Ge₂BiSb₃S₈ (C222) was studied in PET-MAD-S 1.6 (machine-learned potential), where its lowest optical-branch frequency at the BZ center (negative for an imaginary mode) equals -204.1 1/cm.